Computed values

Crystal	System	Theory	Remark	Scatter (1σ) of the core-level In 3d binding-energy shift (over 13 sites where that is In) [eV]
non-crystalline InGaZnO$_{4}$ formed by cooling at 270 kelvin per picosecond	metal atom (of those within 4 Å) whose 1s level changes most at an O vacancy (charge +2)	LAK ΔSCF on r2SCAN geometries	not checked against measurements; a learned potential made the glass; some sites aren't minima in HSE06; some sites include a lasting rearrangement of the glass	0.26